Computed values

Calculations on Sr$_{3}$SiSe (P3m1, trigonal) (at 2 GPa) with DFT-PBE yield a lowest zone-center optical phonon frequency (negative if imaginary) of 54.35 cm-1.
Calculations on ordered Sc$_{0.5}$Ga$_{0.5}$N (P3m1, trigonal) with DFT-PBEsol yield a lowest zone-center optical phonon frequency (negative if imaginary) of 145.9 cm-1 and a one-third of the trace of the high-frequency dielectric tensor of 6.605.
With DFT-PBEsol, we obtain for CuSbSe$_{2}$ (copper antimony diselenide) (R$\bar{3}$m, rhombohedral) a lowest zone-center optical phonon frequency (negative if imaginary) of 45.97 cm-1.
Calculations on ceria (cerium dioxide) (Fm$\bar{3}$m, cubic) (-2% uniaxial strain along [110]) with PBE+D3(BJ) yield a lowest zone-center optical phonon frequency (negative if imaginary) of 291.4 cm-1.
With PBE+D4, we obtain for Zn$_{2}$MgO$_{3}$ (P$\bar{3}$m1, trigonal) (at 3 GPa) a lowest zone-center optical phonon frequency (negative if imaginary) of 119.2 cm-1 and a one-third of the trace of the high-frequency dielectric tensor of 4.459.
Calculations on LaAlO$_{3}$ (LAO) (I4/mcm, tetragonal) with DFT-PBE yield a lowest zone-center optical phonon frequency (negative if imaginary) of -47.53 cm-1, a one-third of the trace of the high-frequency dielectric tensor of 4.716 and a static refractive index n(0) averaged over directions of 2.172. As measured, LaAlO3 (R-3c) has a refractive index of 2 (single crystal, at 611 nm). As measured, LaAlO3 (phase not stated) has an electronic permittivity of 4.
Calculations on WN (tungsten mononitride) (P6$_{3}$mc, hexagonal) (at 8 GPa) with CHGNet 0.3.0 (machine-learned potential) yield a lowest zone-center optical phonon frequency (negative if imaginary) of 34.58 cm-1.
Calculations on hcp lanthanum with DFT (LDA) yield a lowest zone-center optical phonon frequency (negative if imaginary) of 21.14 cm-1.
Calculations on Fe$_{2}$Mn (P$\bar{3}$m1, trigonal) with MEAM (force field) yield a lowest zone-center optical phonon frequency (negative if imaginary) of 88.57 cm-1.
With DFT-PBEsol, we obtain for rock-salt HfN (Fm-3m) (-3% uniaxial strain along [001]) a lowest zone-center optical phonon frequency (negative if imaginary) of 494.3 cm-1.
With MACE-MPA-0 (machine-learned potential), we obtain for Ta$_{2}$CdLi$_{2}$O$_{7}$ (I4/mmm, tetragonal) a lowest zone-center optical phonon frequency (negative if imaginary) of -61.19 cm-1.
Calculations on a two-dimensional structure of InTaPCl (-1.5% biaxial strain in its plane) with DFT-PBE yield a lowest zone-center optical phonon frequency (negative if imaginary) of 16.79 cm-1.
With DFT (LDA), we obtain for a sheet of ZrCl a lowest zone-center optical phonon frequency (negative if imaginary) of 78.83 cm-1.
With PET-OMAD-S+D3(BJ) (machine-learned potential), we obtain for GaBNAs (P-6m2) (+2% uniaxial strain along [11-20]) a lowest zone-center optical phonon frequency (negative if imaginary) of 36.86 cm-1.
With PET-OMat-S+D3(BJ) (machine-learned potential), we obtain for WZrLi$_{2}$O$_{6}$ (R3, rhombohedral) a lowest zone-center optical phonon frequency (negative if imaginary) of 154.1 cm-1.
Calculations on NbSnS$_{2}$Se$_{2}$ (P3m1, trigonal) with optB88-vdW yield a lowest zone-center optical phonon frequency (negative if imaginary) of 22.61 cm-1.